Computed values

| crystal | space group | functional | average volume per atom [A^3/atom] |
|---|---|---|---|
| Nb₃O₈Ta | Cmmm | PET-OMat-S (machine-learned potential) | 12 |